Computed values

the reaction Al(C2H5)3I* → Al(C2H5)2I* + C2H5* on Al/Sc-terminated Al3Sc(111)
functional: harmonic transition-state theory on optB88-vdW//rev-vdW-DF2
remark: the same calculation in rev-vdW-DF2 missed its lab check on barriers; an adsorbate has partly split; the barrier may be far too high, as the top wasn't joined to the reactant; no saddle, as the path falls straight to the products
common logarithm of the rate constant of the back reaction in s⁻¹ per site, at 300 °C and unit coverages: 2.6

wurtzite gallium nitride [P6_3mc, hexagonal], point defect Os_Ga, charge 0, spin 1/2, about Cs symmetry, nucleus: N with 3 Ga at 1.92 to 1.96 Å and 1 Os at 2.05 Å, 2.05 Å from the atom with the most spin, mean of 2 alike
functional: DD-PBE0 on HSE06 geometries
isotropic part of the nitrogen-14 hyperfine tensor: 10.5 MHz
nitrogen-14 anisotropic hyperfine parameter (A∥ − a)/2: 3.04 MHz
quadrupolar coupling constant C_Q for nitrogen-14: 0.72 MHz
integrated spin magnetization in the atom's Voronoi volume: 0.060 electrons

reaction Al(dmap)(CH3)* → Al(CH3)* + dmap* on Al/Cu-terminated η2-CuAl(001) (axes b < c < a), dmap: 1-dimethylamino-2-propoxide
functional: optB88-vdW//rev-vdW-DF2
remark: the same calculation in rev-vdW-DF2 missed its lab check; DFT didn't follow the whole path
forward barrier E_a,fwd, referenced to the adsorbed reactant: 0.85 eV

WCl5* on Si-terminated tetragonal WSi2(112) with I* preadsorbed at 5.6 nm⁻², slab cell with a surface area of 1.24 nm²
functional: RPBE//rev-vdW-DF2
remark: the same calculation in rev-vdW-DF2 missed its lab check on clean surfaces; the surface itself rearranges; the layer rearranges into a higher form than its reference, and a lower one may exist; the layer has a lower arrangement that the search missed; may include a further rebuilding of the surface
E_ad (negative = bound): 1.38 eV

baddeleyite-type hafnium oxide, Cu_i-Mg_Hf pair, charge 0, spin 1/2, about C1 symmetry, nucleus: Hf with 7 O at 2.07 to 2.22 Å and 1 Cu at 2.65 Å, 2.65 Å from the atom with the most spin
functional: PBEsol on HSE06 geometries
remark: hardly checked against measurements for such a metal; the isotropic part lacks core polarization
¹⁷⁷Hf Fermi contact hyperfine interaction: -4.82 MHz
dipolar ¹⁷⁷Hf hyperfine coupling constant T (A∥ = a_iso + 2T): -0.21 MHz

SiH2I2(ads) → SiH2I(ads) + I(ads) over EtCp-precovered (1.9 per nm²) Ni/Si-terminated NiSi(111), slab cell with a surface area of 1.54 nm²
functional: harmonic transition-state theory on r2SCAN+rVV10//rev-vdW-DF2
remark: the same calculation in rev-vdW-DF2 missed its lab check on clean surfaces' barriers
log10 of the rate constant of the forward reaction in s⁻¹ at 200 °C: 11.5
log10 of the rate constant of the forward reaction in s⁻¹ at 300 °C: 11.6
log10 of the rate constant of the forward reaction in s⁻¹ at 400 °C: 11.7
common logarithm of the rate constant of the back reaction in s⁻¹ per site, at 300 °C and unit coverages: 0.2
log₁₀ of the reaction probability per gas-surface collision at 300 °C, without blocking by the layer: 0.0

polar orthorhombic (Pca21) HfO2 with Sr on 3.12% of the cation sites, compensating vacancies on 1.56% of the O sites and uncompensated vacancies on 3.12% of the O sites, stress-free, one quasi-random Hf31SrO61 cell, uniform polarization reversal with oxygen crossing the cation planes, through Pbcm
functional: r2SCAN+rVV10
remark: this method missed its lab check; real films switch at far lower fields
intrinsic coercive field from max. dE/dP along the path, forward switching: 17.4 MV/cm
backward intrinsic coercive field (maximum-slope estimate from the switching path): 16.3 MV/cm

free monolayer of h-BN, one impact of a neutral 5 eV H atom, incident along the normal, on a line that passes 0.71 Å from B at the top and 0.73 Å from N at the top, slab at 0 K
functional: r2SCAN molecular dynamics
remark: one trajectory, not a mean
E_kin of the remaining atoms at the final time step (81 fs): 0.69 eV
potential energy change at the end of the simulation (81 fs): 0.94 eV
energy lost to the surrounding solid (modeled as damping) by the end of the simulation at 81 fs: 0.02 eV

B_i at the CoSi2(111)/3C-SiC(111) CSL interface (both surfaces Si-terminated), 1 solute per 1.10 nm², 9:13 surface unit cell match, twist angle 13.9°, SiC strain 1.5% and 1.5%
functional: r²SCAN
remark: not checked against measurements; an idealized interface, with no sites tried inside the SiC; it's nearly two separate defects in one place
segregation energy from its most stable form, which pushes one Co off its site into an interstice, in bulk CoSi2 (negative if bound) (most stable site): -1.41 eV

fully strained Si0.5Ge0.5 epilayer on (001)-oriented silicon, Ge atom (bonded to 3 Si at 2.40 to 2.49 Å; 2.1 Å from the defect's centre; 7.8 Å into the Si0.5Ge0.5 from the other interface) at a Si vacancy (charge -1; spin moment 1 μB; 7.7 Å into the Si0.5Ge0.5 from the interface) in a stack
functional: r2SCAN ΔSCF on HSE06 geometries
remark: atoms' shifts narrowly missed their lab check; one small model of the interface; the mean of any spin-split line
Ge 2p chemical shift relative to the same atom in the absence of the defect: -0.86 eV

wurtzite aluminum nitride [P6_3mc, hexagonal], point defect Ca_Al, charge +1, spin 1, about Cs symmetry, nucleus: N with 4 Al at 1.85 to 1.90 Å, 2.82 Å from the atom with the most spin, mean of 2 alike
functional: r2SCAN on HSE06 geometries
remark: in a test radical the isotropic part was over 25% off the all-electron value
isotropic part of the nitrogen-14 hyperfine tensor: 2.08 MHz
nitrogen-14 anisotropic hyperfine parameter (A∥ − a)/2: 1.78 MHz

hydroxylated anatase TiO2(001), with 4.7 terminal OH per nm², surface Ti atom (bonded to 6 O; 1.5 Å below the adsorbate-free surface's top heavy atom) beside intact adsorbed ClF3, coverage 0.78 per nm²
functional: r2SCAN on r2SCAN+rVV10 geometries
remark: the real surface's full reconstruction is left out; partly dissociated, with a bond stretched by over 18%
ground-state Bader charge of Ti: 2.34 e
final-state partial charge on Ti from Bader analysis, including the charge of the core hole: 2.14 e

NF3 adsorbed on bare Ta(110), coverage 0.81 per nm², intact
functional: r2SCAN+rVV10
remark: this method missed its lab check; at best metastable, as a reacted form is lower in r2SCAN+rVV10
energy of adsorption, negative when adsorption is favorable: -0.35 eV

a-InZnO (In:Zn = 1:5), O atom (bonded to 1 In and 3 Zn; 3.45 Å from the defect) at an O vacancy (charge 0; the missing O was bonded to 1 In and 3 Zn; nearest metals Zn at 1.6 Å, Zn at 2.1 Å, Zn at 2.3 Å, In at 2.6 Å and Zn at 3.3 Å)
functional: HSE06 on r2SCAN geometries
remark: such values missed their lab check; a learned potential made the glass; the sign means little, as η is near 1
¹⁷O NMR quadrupolar coupling parameter C_Q: 2.35 MHz

HfO2 with the monoclinic P21/c structure and dual cation substitution by Sc (3.12%) and P (3.12%), zero external stress, random alloy modelled by one Hf30ScPO64 SQS
functional: r²SCAN
remark: not checked against measurements
short lattice constant of the pseudocubic cell: 5.120 Å
b_pc (a_pc ≤ b_pc ≤ c_pc): 5.161 Å
pseudocubic long-axis length: 5.338 Å

Cu2Al3 [P-3m1, trigonal], free-standing 0.82 nm thick (11-20) film, number of atomic layers: 4, T: 300 K, transport axis: [0001]
functional: r²SCAN
remark: not checked against measurements
Sharvin conductance per width G_Sh/W at a Fermi-level offset of -0.2 eV: 5.71 G₀/nm
Sharvin conductance per width G_Sh/W at a Fermi-level offset of -0.1 eV: 4.91 G₀/nm
Sharvin conductance per width G_Sh/W at a Fermi-level offset of +0.1 eV: 6.07 G₀/nm
Sharvin conductance per width G_Sh/W at a Fermi-level offset of +0.2 eV: 6.00 G₀/nm

TaC (tantalum carbide) [Fm-3m, cubic], P trapped at a vacancy of Ta
functional: PBEsol on rescaled r2SCAN geometries
remark: not checked against measurements; the small cell strains the interstitial, raising its energy
log10 of the vacancy concentration per host atom required to trap 50% of the P at 100 °C: -90.7
log10 of the vacancy concentration per host atom required to trap 50% of the P at 400 °C: -50.4
log10 of the vacancy concentration per host atom required to trap 50% of the P at 800 °C: -31.7

Ni2Al3 [P-3m1, trigonal], P trapped at a vacancy of Al, lowest-energy V_Al site, P coordination: 5 Ni + 6 Al, incl. E_f(V_Al), μ_P from P2(g), μ_Al from pure Al
functional: r2SCAN+rVV10 on rescaled r2SCAN geometries
remark: not checked against measurements
dissolution energy neglecting zero-point vibrations: -0.70 eV
zero-point-corrected dissolution energy (zero-point term from r²SCAN): -0.68 eV

reaction Ir(C2H4)2(Cp)* + H* → Ir(C2H4)2* + CpH* on Si-terminated IrSi(011) (axes b < a < c)
functional: rev-vdW-DF2
remark: this method missed its lab check; the path may rise further; the barrier may be far too high, as the path may not begin at the reactant's lowest pose; only an estimate, as no saddle converged
energy barrier measured from the isolated adsorbed reactants: 1.67 eV

ScAl [Pm-3m, cubic], point defect W_Sc
functional: r²SCAN
partial charge on tungsten from Bader analysis: -2.57 e
local magnetic moment on W: 0 μB
Ω_rel: -6.7 Å3
nearest W–Al separation: 2.64 Å
nearest W–Sc separation: 3.06 Å

4H-SiC [P63mc], B on C's site next to Si on C's site, 4H polytype, charge 0, spin 1/2, on the quasi-cubic site of C and the quasi-cubic site of C, about C1 symmetry, nucleus: Si with 4 Si at 2.16 to 2.20 Å, part of the defect, 2.95 Å from the atom with the most spin
functional: DD-PBE0 on HSE06 geometries
remark: the isotropic part lacks core polarization
²⁹Si isotropic hf coupling (A_xx + A_yy + A_zz)/3: -38.5 MHz
A_dip(²⁹Si) (A∥ = A_iso + 2A_dip): -29.6 MHz

reaction 23 Mo2N(s) + Mo(C6H6)2(g) → 12 Mo2C(s) + 23 MoN(s) + 6 H2(g)
functional: RPBE//rev-vdW-DF2
remark: this method missed its lab check, putting depositions too far uphill
electronic energy change of the reaction, ΔE: -5.27 eV
reaction free energy at 200 °C with each gas at 1 bar: -8.13 eV
reaction free energy at 300 °C with each gas at 1 bar: -8.43 eV
reaction free energy at 400 °C with each gas at 1 bar: -8.72 eV

monolayer MoS2, with one top S in 16 missing, reaction H2 → H* + H* (dissociative adsorption), 1.40 nm² cell
functional: r2SCAN+rVV10
remark: a much lower form of the product may exist; a structure isn't fully relaxed
change in slab dipole per cell along the outward normal from before to after the step, once any volatile product has left: 0.25 e Å

(100)-oriented silicon with 13.5 × 10¹⁴ fluorine atoms/cm² added to its bare p(2×2) asymmetric-dimer surface, one impact of a neutral 15 eV Ar atom, normal incidence at 0 K, aimed 0.1 Å off the highest Si, the path missing an F 0.8 Å above the top by 1.30 Å and a second F 0.6 Å above the top by 1.50 Å
functional: r2SCAN molecular dynamics
remark: the total energy wasn't well conserved; one trajectory, not a mean
E_kin of the remaining atoms at the final time step (286 fs): 5.58 eV
potential energy change at the end of the simulation (286 fs): 6.21 eV
energy lost to the surrounding solid (modeled as damping) by the end of the simulation at 286 fs: 1.66 eV

CH3I* on TiSi2(131) (C54 phase, Si/Ti termination, cell with a < b < c)
functional: r2SCAN+rVV10//rev-vdW-DF2
remark: the same calculation in rev-vdW-DF2 missed its lab check
E_ad (negative = bound): -1.15 eV
formation energy w.r.t. CH4(g) + HI(g) + H2(g): -0.41 eV

VN [P-6m2], Pd migration by the vacancy mechanism, on V's site, paired with a vacancy of V
functional: RPBE on r2SCAN geometries
remark: not checked against measurements; a structure wasn't relaxed in its final electronic state; activation energies built on it missed their lab check
barrier to migration parallel to the (001) plane: 2.91 eV
upper bound on the migration barrier for three-dimensional diffusion: 2.91 eV

clean W(110) surface, C atom (in C5H5; bonded to H and 2 C, and to W of the surface; C-C 1.47 to 1.48 Å, C-surface W 2.36 Å; one of 2 alike) of the adsorbed product of the step CoCp2 → Co(C5H5)* + C5H5*, adsorbate coverage of 0.88 per nm²
functional: RPBE ΔSCF on r2SCAN+rVV10 geometries
remark: its lab check passed, but had no case like this; the product may have lower forms
C 1s binding energy (referenced to the Fermi level, calibrated to one measured line): 284.24 eV

polar orthorhombic HfO2 (space group 29) with cation-site Mg at 6.25% and compensating O vacancies on 3.12% of the O sublattice, film constrained in plane to the (111) net of the polar phase, biaxially strained by 0%, own lowest-energy orientation, alloy modeled by one Hf30Mg2O62 SQS
functional: GGA-PBEsol
remark: not checked against measurements
short lattice constant of the pseudocubic cell: 5.028 Å
b_pc (a_pc ≤ b_pc ≤ c_pc): 5.046 Å
pseudocubic long-axis length: 5.214 Å

IrO2 (iridium oxide) [P4_2/mnm, tetragonal], rutile-type structure, shear on (110) along [001], other stresses relaxed
functional: r²SCAN
remark: not checked against measurements; approximate; only a few wavevectors were tested
elastic-instability-limited theoretical strength (true stress): 29.5 GPa
engineering shear strain γ at first instability: 28.6 %

non-crystalline Al2O3 with 7.2 surface OH per nm², reaction O-H* + WF6 → O-WF5* + HF (first ligand exchange), in-plane supercell area 1.11 nm²
functional: RPBE//r2SCAN+rVV10
remark: not checked against measurements; one patch of a glass that a learned potential made
reaction energy at the most stable site found, from separated reactants to separated products: -0.55 eV

bare Cu(111), surface Cu atom (bonded to 9 Cu, and to N of the adsorbate; 0.1 Å above the adsorbate-free surface's top heavy atom; one of 2 alike) beside intact adsorbed tBuNHNH2, coverage 1.14 per nm²
functional: r2SCAN ΔSCF on r2SCAN+rVV10 geometries
remark: its lab check passed, but had no case like this
Cu 2p3/2 binding energy (referenced to the Fermi level, calibrated to one measured line): 932.52 eV
copper 2p3/2 core-electron binding energy shift (ΔCEBE) from the same level in the substrate: -0.28 eV
Cu 2p3/2 BE shift from the substrate line (initial-state part only): -0.31 eV
Cu 2p3/2 XPS shift due to final-state effects, measured from the substrate's own peak: 0.03 eV

face-centered cubic cobalt, point defect Re_Co
functional: RPBE
remark: this method missed its lab check
Ω_rel: 4.0 Å3
dE_f/dε for biaxial strain in the (111) plane, tension positive: -68 meV/%
dE_f/dε (uniaxial stress ∥ [100], tensile ε > 0): -13 meV/%